Computed values

With DFT-PBEsol, we obtain for TiN (Fm-3m, No. 225) ([211] tensile deformation with full transverse and shear relaxation) (remark: not checked against measurements) a critical engineering strain εc at peak tensile stress of 16.2 %. With RPBE, we obtain for HfO2 (P2_1/c, No. 14) (baddeleyite-type, a < b < c setting, β = 100°, fully relaxed uniaxial tension in the [001] direction) (remark: not checked against measurements; the crystal gives way abruptly) a critical engineering strain εc at peak tensile stress of 5.6 %. Calculations on Mo (Im-3m, No. 229) ([210] tensile deformation with full transverse and shear relaxation) with DFT-r2SCAN (remark: not checked against measurements) yield a critical engineering strain εc at peak tensile stress of 13.4 %. Calculations on C (P6_3/mmc, No. 194) (graphite-type, tensile axis ∥ [10-10], all other σij = 0) with r2SCAN+rVV10 (remark: not checked against measurements) yield a critical engineering strain εc at peak tensile stress of 20 %. Calculations on LiNbO3 (R3c) (LiNbO3-type structure, in tension along [10-11], other stresses relaxed) with DFT-PBEsol (remark: not checked against measurements; the structure may change to another form before the highest stress; in r2SCAN an instability sets in before the peak) yield a critical engineering strain εc at peak tensile stress of 18.8 %. With DFT-r2SCAN, we obtain for NiSi (Pnma) (MnP-type structure, axes b < a < c, in tension along [110], other stresses relaxed) (remark: not checked against measurements; the structure may change to another form before the highest stress; not well converged with the k-mesh, so an early peak may not be real) a critical engineering strain εc at peak tensile stress of 15 %. Calculations on InAs (F-43m) (in tension along [111], other stresses relaxed) with DFT-PBEsol (remark: not checked against measurements) yield a critical engineering strain εc at peak tensile stress of 17.5 %. With DFT-PBEsol, we obtain for Ti (P6_3/mmc, No. 194) ([0001] tensile deformation with full transverse and shear relaxation) (remark: not checked against measurements; in r2SCAN the structure is unstable, or nearly so, even before it's strained; another distortion may set in much earlier; sensitive to the electronic smearing; earlier instabilities weren't tested) a critical engineering strain εc at peak tensile stress of 45 %. With RPBE, we obtain for AlN (P6_3mc, No. 186) (wurtzite, uniaxial tension along [2-1-10], all other stress components relaxed) (remark: not checked against measurements) a critical engineering strain εc at peak tensile stress of 18.4 %. Calculations on GaAs (F-43m, No. 216) ([100] tensile deformation with full transverse and shear relaxation) with DFT-r2SCAN (remark: not checked against measurements) yield a critical engineering strain εc at peak tensile stress of 32.5 %. Calculations on Ta (Im-3m, No. 229) ([100] tensile deformation with full transverse and shear relaxation) with DFT-r2SCAN (remark: not checked against measurements) yield a critical engineering strain εc at peak tensile stress of 16.4 %. With DFT-PBEsol, we obtain for AlAs (F-43m) (in tension along [111], other stresses relaxed) (remark: not checked against measurements) a critical engineering strain εc at peak tensile stress of 17.5 %. Calculations on CeO2 (Fm-3m, No. 225) (cubic fluorite phase, [110] tensile loading, zero lateral and shear stresses) with RPBE (remark: not checked against measurements; in r2SCAN an instability sets in before the peak) yield a critical engineering strain εc at peak tensile stress of 25 %. With RPBE, we obtain for CoSi2 (Fm-3m, No. 225) (cubic fluorite phase, [210] tensile loading, zero lateral and shear stresses) (remark: not checked against measurements; in r2SCAN an instability sets in before the peak) a critical engineering strain εc at peak tensile stress of 32.5 %. With DFT-PBEsol, we obtain for WSi2 (I4/mmm, No. 139) (C11b structure, uniaxial tension along [100], all other stress components relaxed) (remark: not checked against measurements; in r2SCAN an instability sets in before the peak) a critical engineering strain εc at peak tensile stress of 14.2 %. With DFT-r2SCAN, we obtain for CdTe (F-43m) (in tension along [110], other stresses relaxed) (remark: not checked against measurements) a critical engineering strain εc at peak tensile stress of 23.8 %. With RPBE, we obtain for MgO (Fm-3m) (in tension along [110], other stresses relaxed) (remark: not checked against measurements; in r2SCAN an instability sets in before the peak) a critical engineering strain εc at peak tensile stress of 25 %. With RPBE, we obtain for GaN (P6_3mc, No. 186) (wurtzite, uniaxial tension along [10-11], all other stress components relaxed) (remark: not checked against measurements) a critical engineering strain εc at peak tensile stress of 16.4 %. With DFT-PBEsol, we obtain for CaF2 (Fm-3m, No. 225) (cubic fluorite phase, [100] tensile loading, zero lateral and shear stresses) (remark: not checked against measurements; in r2SCAN an instability sets in before the peak) a critical engineering strain εc at peak tensile stress of 50 %. Calculations on Al (Fm-3m, No. 225) ([100] tensile deformation with full transverse and shear relaxation) with DFT-PBEsol (remark: not checked against measurements; in r2SCAN an instability sets in before the peak) yield a critical engineering strain εc at peak tensile stress of 37.5 %. With DFT-PBEsol, we obtain for NbN (Fm-3m) (in tension along [111], other stresses relaxed) (remark: not checked against measurements; in r2SCAN the structure is unstable, or nearly so, even before it's strained; another distortion may set in much earlier; earlier instabilities weren't tested) a critical engineering strain εc at peak tensile stress of 52.5 %. Calculations on WSe2 (P6_3/mmc, No. 194) (2H phase, stretched in the [0001] direction, transverse and shear stresses relaxed) with rev-vdW-DF2 (remark: not checked against measurements) yield a critical engineering strain εc at peak tensile stress of 10 %. With RPBE, we obtain for Ga2O3 (C2/m, No. 12) (β-Ga₂O₃ prototype, setting b < c < a, β = 104°, tensile axis ∥ [101], other σij = 0) (remark: not checked against measurements) a critical engineering strain εc at peak tensile stress of 8.3 %. Calculations on Ge (Fd-3m, No. 227) ([210] tensile deformation with full transverse and shear relaxation) with DFT-PBEsol (remark: not checked against measurements) yield a critical engineering strain εc at peak tensile stress of 17.5 %.